the aqueous conversion of [MoOCl2(H2O)3] (distorted octahedral, singlet) to [MoOCl2(H2O)2] (trigonal bipyramidal, singlet) (balanced by liquid water) was studied in r²SCAN-D4/SMD//B3LYP-D4 with no outer waters (remark: not checked against measurements), where its standard Gibbs energy change at 25 °C equals 3.9 kJ/mol.

One NH3 molecule in amorphous SiO<sub>2</sub> network averaging 1/6 OH group per Si atom (model stoichiometry Si<sub>36</sub>O<sub>75</sub>H<sub>6</sub>) was studied in r²SCAN on r²SCAN+rVV10 geometries (remark: not checked against measurements; the glass is a bond-switching model; in some cells what the saddle joins is unconfirmed, or the barrier is only a lower bound for its path, or a lower path may be missing, or one of the path's saddles is unconfirmed, so the barrier may be too low), where its barrier to permeation (highest point of the easiest path through the glass, relative to the free gas, median over 5 cells) equals 0.47 eV and its barrier to diffusion (highest point of the easiest path through the glass, relative to the lowest site, median over 5 cells) equals 1.03 eV.

The etch step (*Si)SiF3 + *Ge-F → *Si + *Ge + SiF4(g) (SiF4 leaving, with a neighbour's F; once the site has reacted with 2 F2) on Si0.5Ge0.5(100)-(2×1), with one F on each dimer atom (at a site where one Si atom starts bonded to F at 1.56, F at 1.59, F at 1.60, Si at 2.34 Å, 1.22 nm² cell) was studied in RPBE//r²SCAN+rVV10 (remark: not checked against measurements; one random arrangement of the alloy), where its reaction energy (to the separated products, at the best site found) equals -1.13 eV and its reaction energy (to the adsorbed products, before desorption) equals -1.03 eV.

the surface reaction CH<sub>2</sub>C(O)CHC(CH<sub>2</sub>)O_ads → CH<sub>2</sub>C(O)CHC(CH)O_ads + H_ads on Rh(111) with 6.0 × 10¹⁴ cm⁻² of preadsorbed O (simulation cell of 1.01 nm² in the surface plane) was studied in r²SCAN+rVV10//rev-vdW-DF2 (remark: not checked against measurements; the slab's lower magnetic state isn't used), where its reaction energy (each species adsorbed separately) equals 1.16 eV.